First-principles data

With r2SCAN, we obtain for IrNi₆ (C2) (ISPIN = 1) a cell volume per atom of 11 Å^3/atom.
With r2SCAN+U, we obtain for Ni₄BaO₈ (R3̄m) a cell volume per atom of 14 Å^3/atom.
Calculations on Au₂BaGe (I4̄2d) with r2SCAN+rVV10 yield a cell volume per atom of 28 Å^3/atom.
Calculations on Sb₄Se₃S₃ (P2₁/m) with r2SCAN+rVV10 yield a cell volume per atom of 26 Å^3/atom.
With r2SCAN+rVV10, we obtain for Li5AgHg3Sb4 (P-4m2) a cell volume per atom of 22 Å^3/atom.
Calculations on KSrGeNbO₆ (P6₃/mmc) with r2SCAN yield a cell volume per atom of 12 Å^3/atom.
Calculations on HfNiCuO₄ (P4/nmm) with r2SCAN+U yield a cell volume per atom of 11 Å^3/atom.
With r2SCAN+rVV10, we obtain for Li₂Y₂Ge₂Mo₉O₂₄ (P3m1) a cell volume per atom of 12 Å^3/atom.